Calculated properties

Formula; Symmetry; Case; Theory; Remark; Result
(110) Ag1 Ca3 Pd2 surface; P4/mmm; 7.5 Å film; HSE06; doubtful: it includes the strain energy of another functional's geometry; surface energy γ 0.7 J/m2
Sb1 Te1 U1; P4/nmm; neutral antimony on the tellurium site, 24-atom cell; PBEsol+SOC; -; "density of states within about 0.4 eV of the Fermi energy 1.792 states/eV per atom; total spin magnetic moment of the cell 15.83 Bohr magnetons; largest local magnetic moment (spin contribution) 1.931 Bohr magnetons; largest orbital moment magnitude on any atom 2.904 Bohr magnetons"
Ag3 Cl1 F5; Imm2; -; rev-vdW-DF2; -; atomic volume 16 Å³ per atom
Rb2ZrClBr5; I4mm; S substituting for Cl, 1 in 4; r2SCAN; doubtful: the cell's symmetry or starting geometry may have kept it from a lower structure; ΔE_sub 3.1 eV